First-principles data

Within r²SCAN, the (110) Mo₃Ta surface (Immm) is found to have a surface energy σ of 3.24 J/m².
the (211) Ga₈Rh surface (I4/mcm) was studied in r²SCAN, where its surface energy σ equals 0.79 J/m².